Computed values

Formula & Space group & System & Method & Remark & Result & experiment \\
\hline
KNa$_{2}$Sb & Fm$\bar{3}$m & (110) face, film 8.2 angstroms in thickness & HISS & - & calculated E$_{g}$^dir 0.869 eV & KNa2Sb (cubic, Fm-3m): band gap = 1.0 eV (p-type photocathode) \\
Ir$_{2}$S$_{3}$ & Pbcn & - & r²SCAN & - & a-axis lattice constant 8.502 Å; b-axis length 6.027 Å; c-axis length 6.167 Å; theoretical density 10.10 g/cc; average nearest-neighbor distance ⟨d$_{NN}$⟩ 2.329 Å; minimum distance between any two atoms 2.313 Å & density = 10.2 g/cm³ (orthorhombic, 298 K) \\
BaSi$_{2}$ & P6/mmm & Ni substitutional on Si (NiSi), 1 out of 24 & r²SCAN & doubtful & substitution energy E$_{sub}$ -1.27 eV & - \\
cubic InN & - & Nb substitutional on In (NbIn), 1 out of 16 & LDA & doubtful: it includes the strain energy of another functional's geometry & substitution energy E$_{sub}$ -1.34 eV & - \\
SbSeCl & R$\bar{3}$m & 2D sheet, 2 ML & HSE12+SOC & - & calculated E$_{g}$^dir 2.271 eV; reciprocal of the direction-averaged inverse hole effective mass 0.967 mₑ & - \\
W$_{3}$Fe$_{4}$Ga & Pmmm & - & GGA-PBEsol & doubtful & incompressibility 253 GPa & - \\
Si$_{8}$CGe$_{7}$ & Pmm2 & Sb substitutional on Si (SbSi) (site 4 of 6), 1 out of 16 & HSE & - & substitution energy E$_{sub}$ 0.85 eV & - \\
Ca$_{2}$ZnO$_{3}$ & Immm & (001) face, film 14.5 angstroms in thickness & vdW-DF3-opt2 & - & electron affinity 2.07 eV & - \\
PdAu2Zn6 & C2/m & (100) surface, 8.3 Å film & r²SCAN & - & work function Φ 4.23 eV & - \\
BaPtIn2 & Cmcm & (110) surface, 8.4 Å film & HSE & - & calculated energy band gap 0.00 eV & - \\
Bi$_{7}$SbP$_{6}$Se$_{2}$ & Cm & - & GGA-PBEsol & - & theoretical density 7.942 g/cc; average nearest-neighbor distance ⟨d$_{NN}$⟩ 2.743 Å; a-axis lattice constant 14.16 Å; b-axis length 7.952 Å; c-axis length 8.645 Å; interaxial angle β in the conventional cell 124.1 ° & - \\
Mg2Cd4Te3Se3 & P1 & - & r2SCAN0 & - & calculated energy band gap 2.85 eV & - \\
Hf$_{2}$Zr$_{2}$NbN$_{5}$ & I4mm & - & r²SCAN & - & average volume per atom 11.6 Å³/atom & - \\
CaAuSb & - & (10$\bar{1}$0) thin film, thickness ≈ 8 Å, Hg substituted for the outermost Au & WC & - & density of electronic states g(E) within roughly 0.2 eV on either side of the Fermi level 0.591 states/eV per atom & - \\
MoN & P31c & Zn substitutional on Mo (ZnMo) (site 1 of 2), 1 out of 24 & r²SCAN & - & a-axis lattice constant 5.748 Å; c-axis length 5.617 Å; average bond length at the dopant site (6 nearest neighbors) 2.171 Å; ΔV$_{atom}$/V$_{atom}$ 0.019 % & - \\
Sb$_{2}$STe$_{2}$ & - & neutral S vacancy (VS) (3-fold site) in a sheet, supercell of 40 atoms & TASK & doubtful: the cells may differ in a second way, such as a distortion that only some of them made, so their differences needn't come from the stated change & electron affinity 3.79 eV & - \\